Simulation summary

vdW-DF3-opt2 run on rhombohedral Y2CS (space group R-3m), neutral vacant sulfur site, 28-atom supercell, referenced to the pure elements (remark: doubtful: it includes the strain energy of another functional's geometry) finished: E_form = 4.84 eV
GGA-PBEsol run on InSiS3, neutral vacant indium site in a sheet, 30-site supercell (remark: doubtful) finished: work function Φ = 5.42 eV